Calculated properties

crystal  case  method  remark  result
gas-phase reaction InMeF2 → InMeF + F  -  a collision-limit estimate on PBE0-D3(BJ)  not checked against measurements  log10 of the upper limit to the high-pressure-limit rate constant (s⁻¹) at 200 °C -32.3; log10 of the upper limit to the high-pressure-limit rate constant (s⁻¹) at 300 °C -23.7; log10 of the upper limit to the high-pressure-limit rate constant (s⁻¹) at 400 °C -17.6
gas-phase reaction In(SiH3)Cl2 → In(SiH3)Cl + Cl  -  a collision-limit estimate on CCSD(T)//PBE0-D3(BJ)  not checked against measurements  log10 of the upper limit to the high-pressure-limit rate constant (s⁻¹) at 200 °C -24.3; log10 of the upper limit to the high-pressure-limit rate constant (s⁻¹) at 300 °C -17.1; log10 of the upper limit to the high-pressure-limit rate constant (s⁻¹) at 400 °C -12.0
the gas-phase reaction GaCl3(py) → GaCl3 + pyridine  py: pyridine  a collision-limit estimate on r²SCAN-D4//PBE0-D3(BJ)  not checked against measurements  log10 of the upper limit to the high-pressure-limit rate constant (s⁻¹) at 200 °C 2.1
the gas-phase reaction AlMeCl2(SMe2) → AlMeCl2 + Me2S  -  a collision-limit estimate on CCSD(T)//PBE0-D3(BJ)  not checked against measurements  log10 of the upper limit to the high-pressure-limit rate constant (s⁻¹) at 200 °C 7.5; log10 of the upper limit to the high-pressure-limit rate constant (s⁻¹) at 300 °C 9.4; log10 of the upper limit to the high-pressure-limit rate constant (s⁻¹) at 400 °C 10.7
gas-phase reaction Fe(C6H6)(chd) → Fe(C6H6) + chd  chd: 1,3-cyclohexadiene  a collision-limit estimate on CCSD(T)//PBE0-D3(BJ)  not checked against measurements; a large T1 diagnostic; the program warned about an electronic state  log10 of the upper limit to the high-pressure-limit rate constant (s⁻¹) at 200 °C -12.4; log10 of the upper limit to the high-pressure-limit rate constant (s⁻¹) at 300 °C -6.7; log10 of the upper limit to the high-pressure-limit rate constant (s⁻¹) at 400 °C -2.7
the gas-phase reaction FeCp2 → FeCp + Cp  -  a collision-limit estimate on CCSD(T)//PBE0-D3(BJ)  not checked against measurements; a ground state's spin is unsure; a large T1 diagnostic  log10 of the upper limit to the high-pressure-limit rate constant (s⁻¹) at 200 °C -30.7
gas-phase reaction NbCl5(PH3) → NbCl5 + PH3  -  a collision-limit estimate on ωB97M(2)//PBE0-D3(BJ)  not checked against measurements  log10 of the upper limit to the high-pressure-limit rate constant (s⁻¹) at 200 °C 10.7; log10 of the upper limit to the high-pressure-limit rate constant (s⁻¹) at 300 °C 11.8; log10 of the upper limit to the high-pressure-limit rate constant (s⁻¹) at 400 °C 12.6
gas-phase reaction SnCp2 → SnCp + Cp  -  a collision-limit estimate on ωB97M-V//PBE0-D3(BJ)  not checked against measurements  log10 of the upper limit to the high-pressure-limit rate constant (s⁻¹) at 200 °C -10.1; log10 of the upper limit to the high-pressure-limit rate constant (s⁻¹) at 300 °C -4.9; log10 of the upper limit to the high-pressure-limit rate constant (s⁻¹) at 400 °C -1.3
gas-phase reaction TiCpI3 → TiCpI2 + I  -  a collision-limit estimate on CCSD(T)//PBE0-D3(BJ)  not checked against measurements  log10 of the upper limit to the high-pressure-limit rate constant (s⁻¹) at 200 °C -8.0; log10 of the upper limit to the high-pressure-limit rate constant (s⁻¹) at 300 °C -3.7; log10 of the upper limit to the high-pressure-limit rate constant (s⁻¹) at 400 °C -0.6
the gas-phase reaction [ZnMe(OEt)]2 → 2 ZnMe(OEt)  -  a collision-limit estimate on CCSD(T)//PBE0-D3(BJ)  not checked against measurements  log10 of the upper limit to the high-pressure-limit rate constant (s⁻¹) at 200 °C -0.1; log10 of the upper limit to the high-pressure-limit rate constant (s⁻¹) at 300 °C 3.2; log10 of the upper limit to the high-pressure-limit rate constant (s⁻¹) at 400 °C 5.5
the gas-phase reaction Hf(NiPr2)(OMe)3 → Hf(OMe)3 + NiPr2  -  a collision-limit estimate on CCSD(T)//PBE0-D3(BJ)  not checked against measurements  log10 of the upper limit to the high-pressure-limit rate constant (s⁻¹) at 200 °C -21.3; log10 of the upper limit to the high-pressure-limit rate constant (s⁻¹) at 300 °C -14.0; log10 of the upper limit to the high-pressure-limit rate constant (s⁻¹) at 400 °C -8.8
gas-phase reaction In(NMe2)(OiPr)2 → In(OiPr)2 + NMe2  -  a collision-limit estimate on CCSD(T)//PBE0-D3(BJ)  not checked against measurements  log10 of the upper limit to the high-pressure-limit rate constant (s⁻¹) at 300 °C -1.7; log10 of the upper limit to the high-pressure-limit rate constant (s⁻¹) at 400 °C 1.4
the gas-phase reaction Ti(C5Me5)(OMe)3 → Ti(OMe)3 + C5Me5  -  a collision-limit estimate on r²SCAN-D4//PBE0-D3(BJ)  not checked against measurements  log10 of the upper limit to the high-pressure-limit rate constant (s⁻¹) at 200 °C -10.5; log10 of the upper limit to the high-pressure-limit rate constant (s⁻¹) at 300 °C -5.0; log10 of the upper limit to the high-pressure-limit rate constant (s⁻¹) at 400 °C -1.1
gas-phase reaction [Li(OtBu)]2 → 2 Li(OtBu)  -  a collision-limit estimate on ωB97M-V//PBE0-D3(BJ)  not checked against measurements  log10 of the upper limit to the high-pressure-limit rate constant (s⁻¹) at 200 °C -8.3; log10 of the upper limit to the high-pressure-limit rate constant (s⁻¹) at 300 °C -3.7; log10 of the upper limit to the high-pressure-limit rate constant (s⁻¹) at 400 °C -0.4
gas-phase reaction NiCl2(tmeda) → NiCl2 + tmeda  tmeda: tetramethylethylenediamine  a collision-limit estimate on CCSD(T)//PBE0-D3(BJ)  not checked against measurements; the program warned about an electronic state  log10 of the upper limit to the high-pressure-limit rate constant (s⁻¹) at 200 °C -9.4; log10 of the upper limit to the high-pressure-limit rate constant (s⁻¹) at 300 °C -4.6; log10 of the upper limit to the high-pressure-limit rate constant (s⁻¹) at 400 °C -1.2